DFT results

crystal  system  method  remark  log10 of the net rate per site in s⁻¹, ignoring competing reactions (150 °C)  log10 of the net rate per site in s⁻¹, ignoring competing reactions (250 °C)  log10 of the net rate per site in s⁻¹, ignoring competing reactions (350 °C)
bare (110) face of tungsten  reaction HfI4 → HfI3* + I* at a full inhibitor layer of (dimethylamino)trimethylsilane (bound by SiMe3(NMe2) → SiC5H14N* + ½ H2; 2.0 per nm²), 1.48 nm² supercell, gas pressure 10 Pa  transition-state theory on r2SCAN+rVV10  not checked against measurements; from a constrained structure, not a true saddle; the inhibitors move aside, over an unknown barrier; the rate leaves out the wait in a deeper state, so may be far too fast; the top may be a constrained point on the way into the layer; with estimated vibrations  1.5  0.9  0.5